PBEsol gives hexagonal Ba2Zn2GeSn (space group P-6m2) (+1.5% [0001] uniaxial strain) (remark: doubtful) an E(ε) − E(0) of 1.096 meV per atom.

PBEsol predicts that cubic Rb2PdH6 (space group Fm-3m) (-0.5% equibiaxial strain in (001)) has an E(ε) − E(0) of 0.073 meV per atom and an average of the two in-plane principal stresses (tension taken as positive) of -0.133 GPa.

r2SCAN predicts that BaZrN2 (space group R-3m) (+1.6% biaxial strain in the (10-10) plane) has an E(ε) − E(0) of 8.113 meV per atom and an average of the two in-plane principal stresses (tension taken as positive) of 5.158 GPa.

PBEsol predicts that hexagonal YNiIn (space group P-62m) (+1% equibiaxial strain in (10-10)) (remark: doubtful) has an E(ε) − E(0) of 1.433 meV per atom.

EAM (force field) predicts that orthorhombic Fe3PtNi2 (space group Cmmm) (strained +2.4% in shear between [001] and [100]) has an E(ε) − E(0) of 1.876 meV per atom and a shearing stress of 2.174 GPa.

PET-OMat-S+D3(BJ) (machine-learned potential) gives orthorhombic La2O3 (space group Pnma) (-0.5% equibiaxial strain in (100)) an E(ε) − E(0) of 0.455 meV per atom and an average of the two in-plane principal stresses (tension taken as positive) of -0.919 GPa.

SevenNet-l3i5 (machine-learned potential) gives orthorhombic RhSn (space group Pnma) (+2.4% equibiaxial strain in (100)) (remark: doubtful: it relaxed to a cell whose proportions differ from the given one's by over 8%) an E(ε) − E(0) of 6.799 meV per atom and an average of the two in-plane principal stresses (tension taken as positive) of 2.413 GPa.

r2SCAN gives trigonal Cs3Rb3Bi2 (space group P3m1) (+1.6% equibiaxial strain in (0001)) an E(ε) − E(0) of 1.897 meV per atom and an average of the two in-plane principal stresses (tension taken as positive) of 0.354 GPa.